First-principles data

| Compound | Symmetry | Case | Functional | Result |
|---|---|---|---|---|
| AgInTeSe | Cc | holes | HSE06 with spin–orbit coupling | Seebeck coefficient S at T = 600 K and doping concentration 1e+18 cm⁻³ 552 μV/K; Seebeck coefficient S at T = 600 K and doping concentration 1e+19 cm⁻³ 359 μV/K; Seebeck coefficient S at T = 600 K and doping concentration 1e+20 cm⁻³ 191 μV/K; Seebeck coefficient S at T = 600 K and doping concentration 1e+21 cm⁻³ 76 μV/K |
| ordered CdTe<sub>0.25</sub>Se<sub>0.75</sub> | P-43m | Cd 3d core level, reference: cadmium, in space group 194 | r²SCAN | core-level-to-VBM binding energy difference 404.37 eV; core-level shift -0.83 eV; initial-state CLS -1.77 eV; BE shift due to core-hole screening 0.94 eV |
| PdGeF<sub>6</sub> | R-3 | at 600 K | r²SCAN | cutoff frequency for 50% of the phonon heat transport in 100 nm grains 53 cm⁻¹; cutoff frequency for 90% of the phonon heat transport in 100 nm grains 133 cm⁻¹ |
| KAs<sub>4</sub>O<sub>6</sub>Br | P6/mmm | at 300 K | r2SCAN+rVV10 | phonon frequency below which 50% of the heat is carried 94 cm⁻¹; phonon frequency below which 90% of the heat is carried 232 cm⁻¹ |
| Mg<sub>6</sub>In<sub>2</sub>N | Fm-3m | - | r²SCAN | superconducting gap Δ 0.050 meV; London magnetic penetration depth 44 nm; coherence length 2200 nm; renormalized Sommerfeld coefficient γ<sub>0</sub>(1 + λ<sub>ep</sub>) 11 mJ/(K² mol of formula units); density of states at the Fermi level for both spins 0.38 per eV per atom; plasma frequency 5.4 eV |
| Pd<sub>2</sub>P<sub>2</sub>O<sub>7</sub> | C2/c | at 300 K | r²SCAN | a-axis κ<sub>ph</sub> within one 100 nm crystallite 5.5 W/m·K; lattice contribution to the thermal conductivity along b within one grain of size 100 nm 3.3 W/m·K; lattice thermal conductivity along the c axis within a single 100 nm grain 3.8 W/m·K |
| Rb<sub>2</sub>O<sub>2</sub>H<sub>2</sub>SeCl<sub>4</sub> | Cmc2<sub>1</sub> | - | r²SCAN | average self-force constant of Rb 26 N/m; average self-force constant of O 423 N/m; average self-force constant of H 290 N/m; average self-force constant of Se 367 N/m; average self-force constant of Cl 45 N/m |
| B<sub>2</sub>CS | I-42d | holes | r2SCAN with spin–orbit coupling | Seebeck coefficient S at T = 900 K and doping concentration 1e+18 cm⁻³ 633 μV/K; Seebeck coefficient S at T = 900 K and doping concentration 1e+19 cm⁻³ 436 μV/K; Seebeck coefficient S at T = 900 K and doping concentration 1e+20 cm⁻³ 246 μV/K; Seebeck coefficient S at T = 900 K and doping concentration 1e+21 cm⁻³ 104 μV/K |